Task: estimate the r2SCAN+rVV10 result for VPO₂F₆ (P1, no. 1).
Answer: magnetic moment per atom 0.0 Bohr magnetons per atom

Task: estimate the r2SCAN+rVV10 result for HgS₃ (C2, no. 5).
Answer: magnetic moment per atom 0.0 Bohr magnetons per atom

Task: estimate the DFT-r2SCAN result for Ti₃VO₆ (Pc, no. 7).
Answer: magnetic moment per atom 0.0 Bohr magnetons per atom

Task: estimate the DFT-r2SCAN result for Rb₂NpO₄ (I4/mmm, no. 139).
Answer: magnetic moment per atom 0.0 Bohr magnetons per atom

Q: What does r2SCAN+rVV10 give for CsCa₂Cl₅ (P1̄, no. 2)?
A: The magnetic moment per atom is 0.0 Bohr magnetons per atom.

Q: What does DFT-r2SCAN give for Fe₈Ga (C2/m, no. 12)?
A: The magnetic moment per atom is 2.3 Bohr magnetons per atom.

Task: estimate the DFT-r2SCAN result for Sr3IrAsH5 (P-6).
Answer: magnetic moment per atom 0.0 Bohr magnetons per atom

Q: What does DFT-PBEsol give for Co₆Ir₂Ga₇Al₂ (P3̄m1, no. 164)?
A: The magnetic moment per atom is 0.0 Bohr magnetons per atom.